Calculated properties

Calculations on Sc12Co6Sb (Im-3) with r²SCAN yield an electric field gradient (EFG) V_zz at scandium nuclei of -2.53 ×10²¹ V/m², a η of the EFG at Sc of 0.19, a magnitude of the Sc quadrupole coupling constant of 13.4 MHz, a highest nuclear quadrupole resonance frequency of scandium of 2.87 MHz, an electric field gradient (EFG) V_zz at cobalt nuclei of 5.98 ×10²¹ V/m² and a η of the EFG at Co of 0.72.